DFT results

Compound	Space group	Theory	Remark	B/G ratio	vl [km s⁻¹]	Shear sound velocity [km s⁻¹]	Average acoustic velocity [km s⁻¹]	θ_Debye [K]	Minimum lattice contribution to the thermal conductivity [W/m·K]	experiment
Ba2NdMoO6	P-1	r2SCAN+U	-	3.08	5.46	2.60	2.92	348	0.95	-
ZnGa2SiAs4	I-42m	DFT-r2SCAN	-	1.55	5.27	3.10	3.44	365	0.81	-
Zn2P4O12·8H2O	P-1	DFT-r2SCAN	-	2.31	4.96	2.60	2.91	408	1.3	-
LaCu3	Pnma	DFT-r2SCAN	metallic, and in good metals electrons carry most of the heat	3.84	3.85	1.69	1.91	219	0.60	-
KHoBeF6	P21/m	DFT-r2SCAN	-	1.86	4.50	2.52	2.80	356	0.96	-
ScHf2Pd4Si4	Immm	DFT-r2SCAN	metallic, and in good metals electrons carry most of the heat	1.98	5.64	3.10	3.46	408	1.0	-
MgSn4	I4/mmm	DFT-r2SCAN	metallic, and in good metals electrons carry most of the heat	2.23	3.55	1.88	2.10	203	0.43	-
C3H8N10O4	P-1	r2SCAN+rVV10	-	2.35	3.84	2.00	2.24	320	1.0	-
C6H3OP	Pnma	r2SCAN+rVV10	-	1.95	3.69	2.03	2.27	283	0.76	-
LaPd5Al2	I4/mmm	DFT-r2SCAN	metallic, and in good metals electrons carry most of the heat	2.79	4.61	2.27	2.55	298	0.79	-
ScTiCu4Sn2	P4/mmm	DFT-r2SCAN	metallic, and in good metals electrons carry most of the heat	2.55	4.79	2.43	2.72	324	0.86	-
TiCuAuZn	F-43m	DFT-r2SCAN	metallic, and in good metals electrons carry most of the heat	4.46	4.30	1.79	2.02	246	0.73	-
α-spodumene (LiAlSi2O6)	-	DFT-r2SCAN	-	1.72	9.07	5.19	5.77	804	2.4	longitudinal speed of sound = 8410 m/s (spodumene, isotropic Voigt-Reuss-Hill average from single-crystal elastic constants), transverse speed of sound = 4813 m/s (spodumene, isotropic Voigt-Reuss-Hill average from single-crystal elastic constants)
hafnium germanate (HfGeO4)	I41/amd	DFT-r2SCAN	-	2.32	6.81	3.56	3.99	524	1.5	-
Ni2RhInB	P4/mmm	DFT-r2SCAN	metallic, and in good metals electrons carry most of the heat	3.55	5.37	2.43	2.74	352	1.1	-
Y2Co2SnGeC	Cm	DFT-r2SCAN	metallic, and in good metals electrons carry most of the heat	1.87	5.15	2.88	3.20	368	0.91	-
LaYCo2	Pmc21	DFT-r2SCAN	metallic, and in good metals electrons carry most of the heat	2.28	3.44	1.81	2.02	211	0.48	-
MgHf2Zr3N6	C2/m	DFT-r2SCAN	metallic, and in good metals electrons carry most of the heat	1.47	7.37	4.40	4.87	640	1.8	-
La2RhGa2	C2/m	DFT-r2SCAN	metallic, and in good metals electrons carry most of the heat	3.01	3.66	1.76	1.98	202	0.47	-
4H-zinc sulphide	-	DFT-r2SCAN	-	2.20	5.52	2.93	3.28	362	0.87	ZnS (phase not stated): Debye temperature = 336 K (from elastic constants extrapolated to 0 K); ZnS (sphalerite, F-43m): longitudinal speed of sound = 5.31 km/s (mean value for mineral), transverse speed of sound = 2.56 km/s
Sr2BiIn3O8	R3m	DFT-r2SCAN	-	3.49	4.63	2.11	2.37	281	0.77	-
ZrV2Se4	Cm	DFT-r2SCAN	-	1.54	4.60	2.71	3.00	323	0.73	-
FeIrPd	P4/nmm	DFT-r2SCAN	metallic, and in good metals electrons carry most of the heat	2.30	4.96	2.60	2.91	361	0.98	-
Nb2PtTe6	C2/m	r2SCAN+rVV10	metallic, and in good metals electrons carry most of the heat	2.00	2.68	1.47	1.64	162	0.34	-